| crystal | system | functional | remark | CQ(⁶⁹Ga) [MHz] | asymmetry parameter of the electric-field-gradient (EFG) tensor | Voronoi spin population of the atom [electrons] | Ns↑ − Ns↓ in the atom's PAW sphere [electrons] | l = 1 component of the spin population in the atom's PAW sphere [electrons] | atomic d spin population ρd (PAW sphere) [electrons] |
|---|---|---|---|---|---|---|---|---|---|
| wurtzite GaN | nitrogen–manganese defect pair (N_i–Mn_Ga), charge 0, spin 5/2, about C1 symmetry, nucleus: Ga with 4 N at 1.91 to 1.96 Å, 3.38 Å from the atom with the most spin | HSE | a state with opposed spins is lower; not HSE06's ground state | 33.4 | 0.34 | 0.036 | 0.010 | 0.031 | 0.008 |